According to r²SCAN, the (111) surface plane of V$_6$InGa (No. 200) has a work function of 3.94 eV.
At the r²SCAN level, Gd$_2$Zn$_2$O$_5$ (No. 6) shows a density of 7.22 g/cm³, an energy above competing phases of 57 meV/atom and a cohesive energy of 5.54 eV/atom.